Relaxed structures from a DFT study of Ta(NtBu)(NEt2)3 adsorbed on fluorinated rutile TiO2(110), with 5.2 terminal F and 5.2 bridging F per nm²

They can include metastable forms and reference structures, such as a clean host or a free molecule. Learned potentials proposed many of the starting structures, and made any amorphous part.

A slab (C16F16H55N4O96TaTi48), relaxed in r2SCAN+rVV10 with the first 72 atoms held:
236
Lattice="13.4659 0 0 -6.2412 11.3637 0 0 0 35" pbc="T T F"
H 0.753 0.41 5
H 3.339 1.83 5
H 5.926 3.251 5
H 8.512 4.671 5
H -2.368 6.092 5
H 0.219 7.512 5
H 2.805 8.933 5
H 5.391 10.353 5
H 6.344 0.696 5.433
O 2.668 1.247 5.391
H 8.93 2.116 5.433
O 5.254 2.667 5.391
H 11.517 3.537 5.433
O 7.84 4.088 5.391
H 0.637 4.957 5.433
O 10.427 5.508 5.391
H 3.223 6.378 5.433
O -0.453 6.929 5.391
H 5.81 7.798 5.433
O 2.134 8.349 5.391
H 8.396 9.219 5.433
O 4.72 9.77 5.391
H -2.483 10.639 5.433
O 7.306 11.19 5.391
O 6.733 0 6.001
O 9.319 1.421 6.001
O -1.56 2.841 6.001
O 1.026 4.261 6.001
O 3.612 5.682 6.001
O 6.199 7.102 6.001
O -4.681 8.523 6.001
O -2.095 9.943 6.001
Ti 0 0 7.27
O 11.562 0.402 7.27
Ti 8.026 0.71 7.27
O 4.49 1.019 7.27
Ti 2.586 1.42 7.27
O 0.682 1.822 7.27
Ti 10.612 2.131 7.27
O 7.077 2.439 7.27
Ti 5.173 2.841 7.27
O 3.269 3.243 7.27
Ti -0.267 3.551 7.27
O 9.663 3.86 7.27
Ti 7.759 4.261 7.27
O 5.855 4.663 7.27
Ti 2.319 4.972 7.27
O -1.217 5.28 7.27
Ti -3.121 5.682 7.27
O 8.441 6.084 7.27
Ti 4.905 6.392 7.27
O 1.37 6.7 7.27
Ti -0.534 7.102 7.27
O -2.438 7.504 7.27
Ti 7.492 7.813 7.27
O 3.956 8.121 7.27
Ti 2.052 8.523 7.27
O 0.148 8.925 7.27
Ti -3.388 9.233 7.27
O 6.542 9.541 7.27
Ti 4.638 9.943 7.27
O 2.735 10.345 7.27
Ti -0.801 10.654 7.27
O -4.337 10.962 7.27
O 6.733 0 8.538
O 9.319 1.421 8.538
O -1.56 2.841 8.538
O 1.026 4.261 8.538
O 3.612 5.682 8.538
O 6.199 7.102 8.538
O -4.681 8.523 8.538
O -2.095 9.943 8.538
O 2.609 1.407 9.297
O 5.197 2.829 9.299
O 7.785 4.251 9.302
O -3.099 5.667 9.311
O -0.517 7.087 9.303
O 2.071 8.506 9.3
O 4.66 9.928 9.297
O -6.22 11.35 9.296
O 11.226 1.02 10.532
Ti 9.322 1.404 10.466
O 0.35 2.442 10.532
Ti 11.912 2.822 10.464
O 2.934 3.861 10.534
Ti 1.031 4.247 10.469
O 5.524 5.282 10.536
Ti 3.62 5.662 10.473
O 8.107 6.701 10.536
Ti 6.204 7.085 10.47
O -2.772 8.122 10.536
Ti 8.791 8.503 10.469
O -0.188 9.541 10.533
Ti -2.09 9.927 10.468
O 2.401 10.964 10.533
Ti 0.498 11.344 10.471
O 4.85 0.375 10.554
Ti 1.258 0.67 10.573
O 7.434 1.795 10.552
Ti 3.841 2.087 10.58
O 10.024 3.218 10.554
Ti 6.422 3.504 10.578
O -0.859 4.637 10.555
Ti 9.016 4.929 10.568
O 1.731 6.058 10.553
Ti -1.859 6.354 10.585
O 4.315 7.476 10.556
Ti 0.733 7.776 10.566
O 6.903 8.897 10.555
Ti 3.313 9.193 10.587
O -3.98 10.317 10.554
Ti 5.896 10.613 10.568
O 2.6 1.416 11.839
O 5.184 2.844 11.841
O -0.52 7.093 11.848
O 2.061 8.523 11.84
O 4.652 9.938 11.839
O -6.23 11.362 11.838
O 7.782 4.254 11.851
O -3.109 5.692 11.874
O 9.333 1.402 12.516
O -1.537 2.817 12.51
O 1.048 4.247 12.521
O 3.638 5.656 12.527
O 6.224 7.076 12.526
O -4.658 8.49 12.524
O -2.073 9.917 12.519
O 0.511 11.335 12.521
Ti 8 0.757 13.702
Ti 10.607 2.149 13.669
Ti -0.269 3.581 13.679
Ti 2.305 5.024 13.709
Ti 4.889 6.433 13.702
Ti 7.473 7.856 13.699
Ti -3.404 9.277 13.688
Ti -0.816 10.697 13.696
O 11.562 0.417 13.811
O 4.524 0.98 13.782
O 0.684 1.839 13.811
O 7.102 2.385 13.766
O 3.273 3.254 13.826
O 9.723 3.825 13.799
O 5.87 4.681 13.841
O -1.198 5.226 13.798
O 1.415 6.658 13.772
O 3.987 8.079 13.785
O 0.141 8.934 13.833
O 6.579 9.501 13.78
O 2.739 10.356 13.821
O -4.308 10.918 13.776
Ti -0.004 0.024 13.883
Ti 2.582 1.455 13.898
Ti 5.161 2.875 13.908
Ti 7.756 4.292 13.874
Ti -3.119 5.689 13.899
O 8.451 6.092 13.868
Ti -0.549 7.132 13.874
O -2.436 7.513 13.861
Ti 2.039 8.557 13.905
Ti 4.622 9.969 13.897
F 9.332 1.408 15.017
F -1.543 2.821 15.011
F 1.035 4.246 15.026
F 3.628 5.673 15.035
F 6.198 7.116 15.028
F -4.676 8.538 15.029
F -2.094 9.964 15.014
F 0.504 11.353 15.029
F 7.853 4.095 15.645
F -0.431 6.977 15.647
F 2.612 1.359 15.668
F 5.223 2.785 15.674
F 2.086 8.468 15.672
F 4.691 9.898 15.667
F -6.209 11.333 15.661
F -3.071 5.65 15.764
H -2.944 7.872 16.648
H 9.942 2.948 16.662
H 7.342 6.023 16.774
H 11.664 1.071 16.931
H 8.679 7.13 16.913
H -1.458 8.722 16.914
H -0.378 2.846 16.998
H 0.128 5.345 17.204
H -3.488 10.197 17.194
C -2.356 8.369 17.424
H 6.713 8.395 17.439
H 10.067 0.651 17.525
C 7.916 6.608 17.494
C 10.442 2.747 17.618
C 10.92 1.309 17.69
N -2.038 3.806 17.795
C -0.644 3.442 17.879
H 7.147 3.386 17.949
H 1.313 4.308 18.002
C 0.273 4.638 18.021
H 5.987 4.701 17.97
C -3.137 9.546 17.996
H 0.719 7.665 18.087
C 7.011 7.636 18.165
H 0.137 9.321 18.223
H 9.654 2.918 18.367
N 8.593 5.694 18.419
N -1.967 7.367 18.419
Ta -2.904 5.634 18.463
C 6.66 4.115 18.597
H 6.099 7.18 18.553
H -4.004 9.197 18.559
H 11.341 1.07 18.669
H -0.523 2.755 18.73
H -2.519 10.152 18.66
C 0.289 8.393 18.777
H 0.097 5.158 18.965
H 7.523 8.133 18.991
H 6.05 3.582 19.328
C 7.681 4.986 19.319
C -1 7.87 19.4
H 1.017 8.598 19.564
H 8.287 4.367 19.981
H 7.16 5.711 19.959
H -1.464 8.66 20.006
N -2.592 5.087 20.13
H -0.773 7.049 20.079
H 11.295 2.51 20.733
H 9.628 2.938 21.147
H -0.284 4.163 21.167
C 10.672 3.063 21.438
C -2.403 4.548 21.441
C -0.937 4.687 21.867
H -0.643 5.737 21.896
H 9.117 5.228 22.127
H 10.808 2.63 22.431
C 10.165 5.325 22.413
H -3.039 6.384 22.401
H -0.786 4.261 22.861
H 10.289 4.944 23.429

A slab (C16F16H55N4O96TaTi48, net moment 1.6 μB), relaxed in r2SCAN+rVV10 with the first 72 atoms held:
236
Lattice="13.4659 0 0 -6.2412 11.3637 0 0 0 35" pbc="T T F"
H 0.753 0.41 5
H 3.339 1.83 5
H 5.926 3.251 5
H 8.512 4.671 5
H -2.368 6.092 5
H 0.219 7.512 5
H 2.805 8.933 5
H 5.391 10.353 5
H 6.344 0.696 5.433
O 2.668 1.247 5.391
H 8.93 2.116 5.433
O 5.254 2.667 5.391
H 11.517 3.537 5.433
O 7.84 4.088 5.391
H 0.637 4.957 5.433
O 10.427 5.508 5.391
H 3.223 6.378 5.433
O -0.453 6.929 5.391
H 5.81 7.798 5.433
O 2.134 8.349 5.391
H 8.396 9.219 5.433
O 4.72 9.77 5.391
H -2.483 10.639 5.433
O 7.306 11.19 5.391
O 6.733 0 6.001
O 9.319 1.421 6.001
O -1.56 2.841 6.001
O 1.026 4.261 6.001
O 3.612 5.682 6.001
O 6.199 7.102 6.001
O -4.681 8.523 6.001
O -2.095 9.943 6.001
Ti 0 0 7.27
O 11.562 0.402 7.27
Ti 8.026 0.71 7.27
O 4.49 1.019 7.27
Ti 2.586 1.42 7.27
O 0.682 1.822 7.27
Ti 10.612 2.131 7.27
O 7.077 2.439 7.27
Ti 5.173 2.841 7.27
O 3.269 3.243 7.27
Ti -0.267 3.551 7.27
O 9.663 3.86 7.27
Ti 7.759 4.261 7.27
O 5.855 4.663 7.27
Ti 2.319 4.972 7.27
O -1.217 5.28 7.27
Ti -3.121 5.682 7.27
O 8.441 6.084 7.27
Ti 4.905 6.392 7.27
O 1.37 6.7 7.27
Ti -0.534 7.102 7.27
O -2.438 7.504 7.27
Ti 7.492 7.813 7.27
O 3.956 8.121 7.27
Ti 2.052 8.523 7.27
O 0.148 8.925 7.27
Ti -3.388 9.233 7.27
O 6.542 9.541 7.27
Ti 4.638 9.943 7.27
O 2.735 10.345 7.27
Ti -0.801 10.654 7.27
O -4.337 10.962 7.27
O 6.733 0 8.538
O 9.319 1.421 8.538
O -1.56 2.841 8.538
O 1.026 4.261 8.538
O 3.612 5.682 8.538
O 6.199 7.102 8.538
O -4.681 8.523 8.538
O -2.095 9.943 8.538
O 2.603 1.407 9.296
O 5.192 2.828 9.296
O 7.778 4.247 9.292
O -3.101 5.67 9.293
O -0.515 7.089 9.293
O 2.071 8.51 9.295
O 4.657 9.93 9.296
O -6.222 11.351 9.296
O 4.852 0.378 10.549
O 11.232 1.024 10.534
Ti 9.339 1.411 10.474
O 7.439 1.799 10.549
O 0.352 2.445 10.536
Ti -1.54 2.832 10.472
O 10.025 3.218 10.548
O 2.939 3.866 10.535
Ti 1.046 4.254 10.473
O -0.853 4.64 10.549
O 5.524 5.285 10.535
Ti 3.632 5.676 10.476
O 1.732 6.06 10.549
O 8.112 6.706 10.536
Ti 6.219 7.093 10.477
O 4.32 7.481 10.55
O -2.77 8.126 10.537
Ti -4.662 8.515 10.477
O 6.905 8.901 10.55
O -0.183 9.547 10.535
Ti -2.076 9.935 10.477
O 2.402 10.966 10.536
Ti 0.509 11.356 10.475
Ti 1.359 0.728 10.569
Ti 3.941 2.146 10.587
Ti 6.523 3.562 10.558
Ti 9.118 4.987 10.569
Ti -1.758 6.41 10.564
Ti 0.832 7.834 10.574
Ti 3.415 9.252 10.576
O -3.974 10.322 10.551
Ti 5.999 10.67 10.575
O 2.6 1.419 11.839
O 5.187 2.834 11.837
O 7.771 4.262 11.828
O -3.103 5.672 11.834
O -0.523 7.103 11.835
O 2.067 8.516 11.837
O 4.651 9.941 11.839
O -6.228 11.359 11.839
O 9.338 1.401 12.52
O -1.539 2.826 12.521
O 1.05 4.246 12.524
O 3.628 5.671 12.525
O 6.215 7.089 12.525
O -4.665 8.515 12.525
O -2.076 9.932 12.528
O 0.503 11.35 12.524
Ti 8.003 0.761 13.691
Ti 10.589 2.191 13.695
Ti -0.28 3.597 13.688
Ti 2.31 5.022 13.703
Ti 4.889 6.446 13.707
Ti 7.472 7.869 13.704
Ti -3.406 9.284 13.705
Ti -0.816 10.694 13.712
O 11.563 0.421 13.822
O 4.52 0.979 13.796
O 0.681 1.84 13.822
O 7.108 2.401 13.775
O 3.273 3.26 13.82
O 9.691 3.817 13.76
O 5.849 4.68 13.805
O -1.172 5.245 13.784
O 8.45 6.107 13.81
O 1.397 6.66 13.792
O -2.446 7.516 13.811
O 3.985 8.083 13.789
O 0.153 8.948 13.805
O 6.57 9.502 13.783
O 2.733 10.363 13.819
O -4.303 10.926 13.789
Ti -0.012 0.041 13.889
Ti 2.581 1.456 13.902
Ti 5.163 2.875 13.9
Ti 7.739 4.311 13.852
Ti -3.13 5.721 13.874
Ti -0.544 7.142 13.872
Ti 2.045 8.561 13.902
Ti 4.625 9.99 13.895
F 6.752 0.002 15.033
F 9.327 1.424 15.024
F -1.556 2.845 15.029
F 1.046 4.25 15.031
F 3.624 5.677 15.032
F 6.212 7.094 15.029
F -4.67 8.521 15.031
F -2.08 9.93 15.034
F 7.795 4.226 15.627
F 10.402 5.573 15.649
F 2.615 1.385 15.673
F 5.23 2.795 15.672
F -0.522 7.108 15.652
F 2.078 8.475 15.672
F 4.674 9.895 15.666
F -6.206 11.297 15.662
H -0.537 4.669 16.764
H 8.328 6.225 16.894
H 8.212 2.276 17.136
H 0.836 2.815 17.143
H -0.638 1.845 17.219
H -2.908 7.403 17.159
H 10.716 0.93 17.259
H 9.126 0.186 17.443
H 1.029 6.462 17.487
H 7.535 7.696 17.489
H -1.327 5.924 17.679
C 0.205 2.217 17.799
C -0.607 5.116 17.762
C 7.979 6.744 17.786
H -3.689 8.838 17.835
C 10.051 0.432 17.965
H 7.819 3.756 17.974
H 0.795 1.36 18.126
C 8.06 2.708 18.132
H 1.543 4.896 18.111
C -3.263 7.862 18.082
H 5.995 2.165 18.232
C 0.76 5.654 18.168
H 7.204 6.135 18.257
H 4.277 10.858 18.267
N -1.162 4.122 18.672
C 6.899 1.994 18.817
C 9.143 6.98 18.752
H -2.412 8.013 18.75
H 7.052 0.915 18.877
N 9.317 2.653 18.869
C -0.274 3.016 19.006
N 9.729 5.71 19.117
C 9.795 1.309 19.185
H 0.732 6.054 19.185
Ta 10.47 4.165 19.529
H 0.588 3.403 19.565
H -0.801 2.342 19.693
H 10.729 1.402 19.758
H 6.743 2.383 19.826
H 8.157 8.62 19.765
H 9.083 0.812 19.857
C 8.63 7.67 20.021
H 7.891 7.041 20.524
H -4.013 7.869 20.71
N 10.633 4.175 21.528
H -1.7 6.668 21.45
H 11.653 2.341 21.567
H 9.501 5.858 22.023
H 9.28 1.865 22.165
C 11.114 3.004 22.253
C 10.374 5.323 22.397
C -1.898 6.27 22.447
H -1 5.753 22.792
C 9.987 2.218 22.918
H -1.615 3.318 23.005
H -2.095 7.104 23.123
H 10.137 4.97 23.407
H 10.384 1.356 23.458
H 9.439 2.84 23.627
